{"compound": "BaMnO3", "space_group": "P6_3cm, No. 185", "method": "DFT-HSE06", "magnetic moment per atom [μB per atom]": 0.0}
{"compound": "Ag5(PO4)Se", "space_group": "P4/nmm, No. 129", "method": "r²SCAN+rVV10", "magnetic moment per atom [μB per atom]": 0.0}
{"compound": "Tc3CO", "space_group": "P-3m1", "method": "DFT-r2SCAN", "magnetic moment per atom [μB per atom]": 0.0}
{"compound": "RuIrBe2GaGe", "space_group": "P4mm, No. 99", "method": "DFT-r2SCAN", "magnetic moment per atom [μB per atom]": 0.0}